Formula  Symmetry  System  Method  Remark  Result
monoclinic O2Zr  -  Os at the Zr position, charge 0, spin 1, about C1 symmetry, nucleus: Zr with 7 O at 2.05 to 2.26 Å, 3.19 Å from the atom with the most spin  PBEsol on HSE06 geometries  not checked against measurements  ⁹¹Zr quadrupole coupling constant CQ -21.4 MHz
HfZrO4  Pc  Al on Hf's site next to Y on Hf's site, polar orthorhombic phase, Hf and Zr in alternate (001) planes, charge -1, spin 1/2, about C1 symmetry, nucleus: Zr with 7 O at 2.02 to 2.33 Å, 2.33 Å from the atom with the most spin  hybrid DFT (HSE06)  this charge is never the stable one  ⁹¹Zr quadrupole coupling constant CQ -43.5 MHz; ηQ 0.63; atomic spin population (Voronoi partitioning) -0.007 electrons; l = 0 projected spin population in the atom's PAW sphere -0.001 electrons; atomic d spin population ρd (PAW sphere) -0.005 electrons